We ran HSE06 on r²SCAN geometries on an In atom (bonded to 6 O; 2.92 Å from the defect) at interstitial H (charge +1; as a hydroxyl; nearest metals Zn at 2.5 Å, Ga at 2.5 Å, In at 2.6 Å, In at 2.8 Å and In at 2.9 Å) in In-Ga-Zn oxide (amorphous, 3:1:2 metal atomic ratio) (remark: such values missed their lab check, which had only other elements; a learned potential made the glass; the sign means little, as η is near 1) and found that its quadrupole coupling C_Q of ¹¹⁵In is 166 MHz.